DFT results

Compound & Symmetry & Method & Electron DOS mass m_de [m₀] & Conduction band effective density of states N_c at room temperature [cm^-3] & Energy offset of the next same-spin conduction band [eV] & Effective hole mass [m₀] & Density-of-states mass m_d* for holes [m₀] & Effective density of states for holes at room temperature [cm^-3] \\
\hline
La2CuIrO6 & #12 & r2SCAN meta-GGA & 5.2 & 3e+20 & 0.38 & 6.1 & 6.7 & 4.3e+20 \\